First-principles data

[DFT (PBEsol)] HfRu in No. 65, neutral Vac(Hf) center, -2% biaxial strain in the (110) plane, 32-atom supercell: average nearest-neighbor outward relaxation at the defect site = -0.024 Å, largest host-atom relaxation distance = 0.124 Å
[DFT (PBE)] ScNbO4 in Pmc21, neutral O vacancy (site 4 of 4), 24-atom cell: average nearest-neighbor outward relaxation at the defect site = 0.016 Å, largest host-atom relaxation distance = 0.145 Å
[DFT (PBEsol)] rhombohedral perovskite lanthanum aluminate, neutral La(Al) center, 40-atom supercell: average nearest-neighbor outward relaxation at the defect site = 0.262 Å, largest host-atom relaxation distance = 0.398 Å
[PBE+D3(BJ)] Sb2SeTe2 in No. 160, neutral Te(Sb) center (next to 6 Te), 35-atom supercell: average nearest-neighbor outward relaxation at the defect site = 0.033 Å, largest host-atom relaxation distance = 0.063 Å
[DFT (PBEsol)] MgMnO3 in R-3, neutral Mg vacancy, 40-atom cell: average nearest-neighbor outward relaxation at the defect site = 0.103 Å, largest host-atom relaxation distance = 0.171 Å
[DFT (PBEsol)] ScGa3O6 in No. 8, neutral Vac(Ga) center (site 2 of 3), 30-atom supercell: average nearest-neighbor outward relaxation at the defect site = 0.199 Å, largest host-atom relaxation distance = 0.331 Å
[r2SCAN meta-GGA] Ag6InSn in No. 123, neutral Vac(Ag) center (site 1 of 2), 32-atom supercell: average nearest-neighbor outward relaxation at the defect site = -0.038 Å, largest host-atom relaxation distance = 0.073 Å
[DFT (PBEsol)] ordered Cu2Sb0.75As0.25 in No. 99, neutral Vac(Cu) center (site 3 of 6), 24-atom supercell: average nearest-neighbor outward relaxation at the defect site = -0.037 Å, largest host-atom relaxation distance = 0.092 Å
[DFT (PBEsol)] ordered Ge0.25Si0.75O2 in No. 5, neutral Ge(Si) center (site 1 of 2), 24-atom supercell: average nearest-neighbor outward relaxation at the defect site = 0.119 Å, largest host-atom relaxation distance = 0.159 Å
[DFT (PBE)] GaAlO3 in No. 1, neutral Al(Ga) center (6-fold site), 30-atom supercell: average nearest-neighbor outward relaxation at the defect site = -0.063 Å, largest host-atom relaxation distance = 0.084 Å
[DFT (PBE)] MoGe2 in Pnma, neutral Ge vacancy (8-fold site), 24-atom cell: average nearest-neighbor outward relaxation at the defect site = -0.071 Å, largest host-atom relaxation distance = 0.225 Å
[r2SCAN meta-GGA] Na3AgIn2 in Fd-3m, neutral Na vacancy, 24-atom cell: average nearest-neighbor outward relaxation at the defect site = -0.036 Å, largest host-atom relaxation distance = 0.133 Å
[DFT-LDA] PtNiSi2 in No. 99, neutral Ni(Pt) center, 32-atom supercell: average nearest-neighbor outward relaxation at the defect site = -0.070 Å, largest host-atom relaxation distance = 0.074 Å
[DFT (PBEsol)] CoZnTe2 in No. 115, neutral Vac(Te) center, +3% biaxial strain in the (001) plane, 32-atom supercell: average nearest-neighbor outward relaxation at the defect site = 0.346 Å, largest host-atom relaxation distance = 0.567 Å
[DFT (PBEsol)] rutile titanium dioxide, neutral Vac(O) center, 24-atom supercell: average nearest-neighbor outward relaxation at the defect site = 0.332 Å, largest host-atom relaxation distance = 0.394 Å
[DFT-LDA] A15 Mo3Ge, neutral Vac(Ge) center, 32-atom supercell: average nearest-neighbor outward relaxation at the defect site = -0.051 Å, largest host-atom relaxation distance = 0.052 Å